Calculated properties

thermal ALD of Co on Co(0001) from Co(CO)3(NO), then (CH3)2NNH2, doses: 10 Pa for 2 s then 100 Pa for 10 s, with 5 s purges by a mean-field microkinetic model on optB88-vdW//rev-vdW-DF2 (worse than guessing on published processes) (remark: this model missed its lab check; the model has no sink for the precursor's carbon, so any that stays limits growth; no growth of Co, with solid Co3O4 favoured; that may be false, as this functional puts deposition too far uphill) → net Co GPC at 100 °C 0.00 atoms/nm²